{"formula": "Br₄Cs₃F₄Rb", "sg": "Amm2", "xc": "mBEEF", "remark": "doubtful: it includes the strain energy of another functional's geometry", "energy of mixing from RbBrF and CsBrF in the I4/mmm structure [meV/atom]": 5.169}